DFT results

At the r2SCAN+D4 level, Ag₂HgS₂ [Pnnm] shows a magnetic moment per atom of 0.00 μB/atom.
According to r2SCAN, Gd₂Ir₅SnB₂ [P4/mbm] has a magnetic moment per atom of 1.40 μB/atom.
According to r2SCAN, Na₂W₃Mo₃S₆ [P6̄] has a magnetic moment per atom of 0.00 μB/atom.
According to r2SCAN, Pt2Sn3Te3 [R-3] has a magnetic moment per atom of 0.00 μB/atom.
According to r2SCAN, MnFePt₂ [I4/mmm] has a magnetic moment per atom of 0.00 μB/atom.
At the r2SCAN level, CaZnAl [P63/mmc] shows a magnetic moment per atom of 0.00 μB/atom.
According to PBE, CaBeSiO₄ [I4̄] has a magnetic moment per atom of 0.00 μB/atom.
According to r2SCAN, B2 MnNi [Pm3̄m] has a magnetic moment per atom of 2.40 μB/atom.